First-principles data

[DFT-r2SCAN] Zr₅Sc₂O₁₃ [R3, rhombohedral]: static dielectric constant = 30
[r²SCAN+rVV10 and r²SCAN] Mg2CdSeS2 [Cmc21]: elastic constant (C11) = 84.1 GPa, elastic constant (C12) = 49.3 GPa, elastic constant (C13) = 42.5 GPa, elastic constant (C22) = 83.0 GPa, elastic constant (C23) = 42.2 GPa, elastic constant (C33) = 88.4 GPa
[r²SCAN+U] CrSiF₆ [P1̄, triclinic], temperature: 600 K: cubic forces at classical thermal displacements percent of harmonic = 21, four phonon percent of heat carrying phonons scattering = 36, tunnelling percent of conductivity = 23
[HSE06 + SOC] BiNa₃O₃ [I4̄3m, cubic], mobile holes (h⁺) (remark: The holes are so heavy that they may hop rather than move in bands, which the calculation assumes): highest power factor over relaxation time (300 K) = 12 ×10¹⁰ W/(m K² s), highest power factor over relaxation time (600 K) = 11 ×10¹⁰ W/(m K² s), highest power factor over relaxation time (900 K) = 8.8 ×10¹⁰ W/(m K² s)
[r²SCAN + SOC] Ge₃SeS₂ [P2₁/m, monoclinic] (remark: The undoped crystal's own electrons and holes change the coefficient by 10 μV/K or more up to 10¹⁸ per cm³ at 600 K and up to 10¹⁹ at 900 K, and the second set's often at heavier doping and lower temperature too. Those values, of which some even have their sign reversed, hang on the gap, and on giving electrons and holes the same relaxation time. r2SCAN usually makes a gap too narrow. HSE06 gives these bands a gap of 0.88 eV): undoped carriers of each sign (300 K) = 1e+14 per cm³, undoped carriers of each sign (600 K) = 1.2e+17 per cm³, undoped carriers of each sign (900 K) = 1.9e+18 per cm³
[DFT-r2SCAN] Eu₂H₃Cl [P3̄m1, trigonal]: volume = 16 Å³/atom
[DFT-r2SCAN] CaAlO₄B [Ccc2, orthorhombic]: elastic constant (C11) = 119 GPa, elastic constant (C12) = 85.4 GPa, elastic constant (C13) = 62.7 GPa, elastic constant (C22) = 130 GPa, elastic constant (C23) = 56.6 GPa, elastic constant (C33) = 196 GPa
[r²SCAN+rVV10] SnCdAg₂Te₄ [I4̄2m, tetragonal]: mean phonon frequency (Ag) = 80 cm-1, mean phonon frequency (Cd) = 90 cm-1, mean phonon frequency (Sn) = 128 cm-1, mean phonon frequency (Te) = 106 cm-1
[HSE06 + SOC] Cd3Te2Se [Cc]: undoped Seebeck coefficient with scattering by density of states (900 K) = -688 μV/K
[HSE06 + SOC] CaC2-type SrC₂, mobile holes (h⁺): Seebeck coefficient at 300 K (doping 1e+18 per cm³) = 695 μV/K, Seebeck coefficient at 300 K (doping 1e+19 per cm³) = 497 μV/K, Seebeck coefficient at 300 K (doping 1e+20 per cm³) = 301 μV/K, Seebeck coefficient at 300 K (doping 1e+21 per cm³) = 125 μV/K
[DFT-r2SCAN] TiSc₄N₅ [I4/mmm, tetragonal]: resistivity rise at 300 K = 0.44 % per K, resistivity at 77 K = 2.5 μΩ cm, resistivity of 8nm wire along best of three axes at 300 K = 52 μΩ cm, current weighted mean free path at 300 K = 11 nm, Drude lifetime at 300 K = 12 fs, electronic thermal conductivity by Wiedemann Franz at 300 K = 24 W/(m K)
[r²SCAN and PBEsol+U] SnMnAg₂S₄ [Pmn2₁, orthorhombic]: static dielectric constant = 10
[DFT-r2SCAN] Ga₂SrP₂ [P6₃/mmc, hexagonal], temperature: 300 K: frequency below which heat is carried in 100 nm grains (50%) = 90 cm-1, frequency below which heat is carried in 100 nm grains (90%) = 152 cm-1
[r²SCAN+rVV10] ZnCaBaSb₂ [Cmc2₁, orthorhombic]: isochoric specific heat at 298 K = 0.249 J/(g K)
[HSE06 + SOC] monoclinic CoAs₂, mobile holes (h⁺): highest power factor over relaxation time (300 K) = 12 ×10¹⁰ W/(m K² s), highest power factor over relaxation time (600 K) = 40 ×10¹⁰ W/(m K² s), highest power factor over relaxation time (900 K) = 71 ×10¹⁰ W/(m K² s)
[DFT-r2SCAN] Ba3Sc2Ge4O14 [C2]: strongest Raman line = 537 cm-1, strongest Raman line percent of area = 13, strongest Raman line efficiency = 47 ×10⁻⁹ per cm per sr, total Raman efficiency = 360 ×10⁻⁹ per cm per sr, mean electronic permittivity = 3.39
[r²SCAN+rVV10] Zn₄TeSe₃ [R3m, rhombohedral]: specific heat at 300 K = 0.305 J/(g K)
[r²SCAN+rVV10] Sn₃GeS₄ [Pm, monoclinic], temperature: 600 K: cubic forces at classical thermal displacements percent of harmonic = 30, four phonon percent of heat carrying phonons scattering = 16, tunnelling percent of conductivity = 15
[HSE06 + SOC] OsSc₄Cl₄ [C2/c, monoclinic] (remark: The electrons are so heavy that they may hop rather than move in bands, which the calculation assumes): undoped Seebeck coefficient (best conducting, 600 K) = 850 μV/K, undoped Seebeck coefficient (best conducting, 900 K) = 632 μV/K, undoped Seebeck coefficient (second, 600 K) = -1088 μV/K, undoped Seebeck coefficient (second, 900 K) = -796 μV/K, undoped Seebeck coefficient (third, 600 K) = -1089 μV/K, undoped Seebeck coefficient (third, 900 K) = -778 μV/K
[DFT-r2SCAN] SnZnCu₂Se₃S [P1, triclinic], temperature: 300 K: lattice thermal conductivity within one 100 nm grain (a) = 2.5 W/(m K), lattice thermal conductivity within one 100 nm grain (b) = 2.6 W/(m K), lattice thermal conductivity within one 100 nm grain (c) = 2.7 W/(m K)
[DFT-r2SCAN] VCu₃SeS₃ [R3m, rhombohedral], temperature: 600 K: lattice thermal conductivity = 3.9 W/(m K), isotopically pure lattice thermal conductivity = 4.0 W/(m K), lattice thermal conductivity in 100 nm grains = 2.3 W/(m K), lattice thermal diffusivity = 2.0 mm²/s, isochoric heat capacity = 2.01 MJ/(m³ K), heat capacity weighted anharmonic linewidth percent of frequency = 3.9
[r²SCAN+U] trirutile-type Ta₂NiO₆: mean on site force constant (Ni) = 169 N/m, mean on site force constant (Ta) = 449 N/m, mean on site force constant (O) = 233 N/m
[r²SCAN + SOC] Mg2InPN4 [Pmn21], electrons: Seebeck coefficient at 300 K (doping 1e+18 per cm³) = -341 μV/K, Seebeck coefficient at 300 K (doping 1e+19 per cm³) = -158 μV/K, Seebeck coefficient at 300 K (doping 1e+20 per cm³) = -44 μV/K
[r²SCAN+rVV10] Sn₄SrSe₈ [R3̄m, rhombohedral] (remark: without LO-TO splitting): highest zone-center phonon = 230 cm-1
[r²SCAN + SOC] Cd₂MgSe₃ [Imm2, orthorhombic]: undoped conductivity over relaxation time (900 K) = 0.00020 ×10¹⁸ per Ω m s
[r²SCAN + SOC] Ir₅Hf₃B₂ [P4/mbm, tetragonal] (remark: The undoped crystal's own electrons and holes change the coefficient by 10 μV/K or more up to 10²¹ per cm³ at 300 K, up to 10²¹ at 600 K and up to 10²¹ at 900 K, and the second set's often at heavier doping and lower temperature too. Those values, of which some even have their sign reversed, hang on the overlap, and on giving electrons and holes the same relaxation time. r2SCAN can close a real gap. HSE06 gives these bands no gap): undoped Seebeck coefficient (300 K) = 0 μV/K, undoped Seebeck coefficient (600 K) = -2 μV/K, undoped Seebeck coefficient (900 K) = -4 μV/K
[DFT-r2SCAN] Mn₅SiB₂ [I4/mcm, tetragonal]: mean on site force constant (Mn) = 218 N/m, mean on site force constant (Si) = 239 N/m, mean on site force constant (B) = 189 N/m
[DFT-r2SCAN] Zn₂Ba₂O₂TeSe [P3m1, trigonal] (remark: signs depend on the cell's orientation): second-harmonic coefficient (d33) = 5.59 pm/V, second-harmonic coefficient (d22) = 1.41 pm/V, second-harmonic coefficient (d31) = -0.41 pm/V
[r²SCAN+rVV10] SiTeS [P21/c]: formation energy = -0.4 eV/atom
[DFT-r2SCAN] Mo₃Se₄ [R3̄, rhombohedral], temperature: 600 K: frequency below which heat is carried (50%) = 30 cm-1, frequency below which heat is carried (90%) = 61 cm-1
[DFT-r2SCAN] PbSr₄O₅ [I4, tetragonal]: mean on site force constant (Sr) = 117 N/m, mean on site force constant (Pb) = 120 N/m, mean on site force constant (O) = 85 N/m
[r²SCAN and r²SCAN+rVV10] BeZnTe₂ [Pmn2₁, orthorhombic]: largest Pockels coefficient = 2.11 pm/V, largest n3r = 41.7 pm/V, largest n3r over the permittivity along the field = 4.47 pm/V